First-principles data

## YHf2Zr3N6 (#12)
r2SCAN results
mean Bader effective charge QB of Y: 1.79 e
mean Bader effective charge QB of Hf: 2.14 e
mean Bader effective charge QB of Zr: 1.95 e
mean Bader effective charge QB of N: -1.99 e